Computed values

Task: estimate the BLYP result for AgBiF$_{4}$(100) (I4$_{1}$md) (slab thickness = 11.5 Å).
Answer: CBM depth below vacuum 3.54 eV

Q: What does HSE give for Au$_{6}$Zn$_{8}$Ga (R-3) (remark: doubtful: it includes the strain energy of another functional's geometry)?
A: The formation energy is -0.21 eV per atom.

Task: estimate the HSE result for Cu substituting for Fe in Mn2FeCo (Pmm2) (1 in 8).
Answer: density of states within about 0.4 eV of the Fermi energy 0.688 states/eV per atom

Task: estimate the HSE12 result for Sc substituting for Y in LaY2In9 (P4/mmm) (1 in 4).
Answer: density of states within about 0.4 eV of the Fermi energy 0.352 states/eV per atom

Task: estimate the optB88-vdW result for LiInSe$_{2}$(11-20) (R-3m) (slab thickness = 11.7 Å) (remark: doubtful: it includes the strain energy of another functional's geometry).
Answer: surface energy per unit area 0.57 J/m2

Q: What does GGA-PBEsol give for Al substituting for vanadium ($\mathrm{Al_{V}}$) in L10 VIr (1-in-16 replacement)?
A: The substitution energy E$_{sub}$ is -0.51 eV.

Q: What does DD-RSH-CAM give for Cd substituting for Ga ($\mathrm{Cd_{Ga}}$) in Sc$_{3}$GaO$_{6}$ (Cmc2$_{1}$) (1-in-4 replacement)?
A: The calculated maximum gap around the Fermi energy is 4.058 eV, the calculated occupied-unoccupied gap is 2.091 eV, the net spin magnetisation per cell is 1 μ_B and the max. atomic spin moment m$_{s}$ is 0.699 μ_B.

Task: estimate the HISS result for TiTaSb(100) (I4/mmm) (slab thickness = 8.0 Å).
Answer: electron work function 4.15 eV